CrRhAsO6 in P-31c; r²SCAN+U; mean Bader effective charge QB of Cr 1.96 e; mean Bader effective charge QB of Rh 1.64 e; mean Bader effective charge QB of As 2.86 e; mean Bader effective charge QB of O -1.08 e
barium lutetium copper oxide (Ba2LuCu3O6) in P4/mmm, #123; r2SCAN; dNN(Cu–O) 1.80 Å; dNN(Lu–O) 2.37 Å; dNN(Ba–O) 2.76 Å
sodium actinium tantalum sulfide (NaAc2TaS6) in R-3, #148; r²SCAN+rVV10 shifted to the HSE06 gap; calculated onset energy in excess of the band gap Eg 0.25 eV; photon energy at which the direct absorption coefficient reaches 10 μm⁻¹ 2.29 eV; optical absorption coefficient for vertical transitions at a wavelength of 589 nm 0.80 per μm; ideal solar cell efficiency for a 0.5 μm thick absorber with direct absorption only 19.0 %
palladium tin antimonide (PdSnSb) in P21/c, #14; r2SCAN; DOS at EF 0.19 per eV per atom